DFT results

Task: estimate the DD-PBE0 on HSE06 geometries result for substitutional Re on the Ga site in gallium(III) nitride (charge +1, spin 1/2, about Cs symmetry, nucleus: Ga with 4 N at 1.94 to 1.97 Å, 3.34 Å from the atom with the most spin).
Answer: ⁶⁹Ga quadrupole coupling constant -4.04 MHz and site spin magnetisation (Voronoi-cell integration) 0.002 electrons

Task: estimate the DD-PBE0 on HSE06 geometries result for substitutional Ga on the Hf site adjacent to substitutional Ta on the Hf site in HZO [Pc] (polar orthorhombic phase, Hf and Zr in alternate (001) planes, charge -1, spin 1/2, about C1 symmetry, nucleus: Ga with 6 O at 1.94 to 2.24 Å, part of the defect, 3.69 Å from the atom with the most spin).
Answer: ⁶⁹Ga quadrupole coupling constant 8.81 MHz and site spin magnetisation (Voronoi-cell integration) 0.000 electrons

Q: What does PBEsol on HSE06 geometries give for substitutional Be on the Si site adjacent to substitutional Ga on the Si site in 4H-silicon carbide (4H polytype, charge 0, spin 1/2, on the hexagonal site of Si and the hexagonal site of Si, about C1 symmetry, nucleus: Ga with 4 C at 1.97 to 2.09 Å, part of the defect, 3.57 Å from the atom with the most spin) (remark: not fully relaxed; probably depends on the cell's size)?
A: The ⁶⁹Ga quadrupole coupling constant is 32.4 MHz and the site spin magnetisation (Voronoi-cell integration) is 0.005 electrons.

Q: What does HSE give for substitutional Be on the Ga site adjacent to an O-site vacancy in monoclinic gallia (charge 0, spin 1/2, on the Ga site with 4 O at a mean 1.84 Å and the O site with 3 Ga at a mean 1.91 Å, about Cs symmetry, nucleus: Ga with 5 O at 1.93 to 2.07 Å, with the most spin, mean of 2 alike) (remark: this charge is never the stable one)?
A: The ⁶⁹Ga quadrupole coupling constant is 23.9 MHz, the η_Q is 0.16, the site spin magnetisation (Voronoi-cell integration) is 0.240 electrons, the N_s↑ − N_s↓ in the atom's PAW sphere is 0.061 electrons, the integrated p spin density inside the atomic PAW sphere is 0.046 electrons and the N_d↑ − N_d↓ in the atom's PAW sphere is 0.011 electrons.

Task: estimate the DD-PBE0 on HSE06 geometries result for substitutional Ga on the Al site adjacent to substitutional Li on the Al site in aluminum nitride (charge 0, spin 1, about Cs symmetry, nucleus: Ga with 4 N at 1.92 to 1.95 Å, part of the defect, 3.17 Å from the atom with the most spin).
Answer: ⁶⁹Ga quadrupole coupling constant 12.8 MHz and site spin magnetisation (Voronoi-cell integration) -0.004 electrons